Calculations on C2/m Al2O3(100) on Pnnm OsAs2(010) with r2SCAN+rVV10 with HSE06 band edges yield a ΔEv (Al2O3 relative to OsAs2) of -1.12 eV and a ΔEc (Al2O3 relative to OsAs2) of 4.26 eV. Calculations on the germanium monosulfide (001) (Pnma)/barium magnesium fluoride (010) (Cmc21) interface with r2SCAN+rVV10 with HSE06 band edges yield a ΔEv (GeS relative to BaMgF4) of 5.05 eV and a ΔEc (GeS relative to BaMgF4) of -2.72 eV.